Computed values

We ran SCAN on Nb_Ta in wolframite-type ScTaO4 (P2/c) (1 out of 4) (remark: doubtful: it includes the strain energy of another functional's geometry) and found that its substitution energy E_sub is 0.45 eV.
When neutral Te_Ge (site 1 of 4) in triclinic Cu2GeTe3 (P1) (supercell size: 24 atoms, reference: pure elements) is calculated with HSE06 (remark: doubtful: it includes the strain energy of another functional's geometry), the formation enthalpy is 1.36 eV.
We ran PBEsol on the (100) surface of Ta4N5 (I4/m) (3.4 Å film) and found that its near-Fermi-level density of states (DOS, window half-width ≈ 0.2 eV) is 0.312 states/eV per atom.
We ran RS-DDH on NbCl3Br (C2/m) and found that its computed electronic band gap is 2.67 eV.
We ran PET-OMat-S (machine-learned potential) on tetragonal CoNbGe2(100) (P4/nmm) (9.2 Å slab) and found that its γ_surf is 1.75 J m-2.
We ran evGW0@r2SCAN on monoclinic Mg2ZnCd2HgTe6 (Cm) and found that its computed electronic band gap is 2.04 eV.
We ran r²SCAN on NbMnCoGa (F-43m) (remark: doubtful: it includes the strain energy of another functional's geometry) and found that its ΔHf is -0.16 eV per atom.
When tetragonal La2AgCu(110) (P4/mmm) (7.9 Å slab) is calculated with PBEsol, the workfunction is 3.01 eV.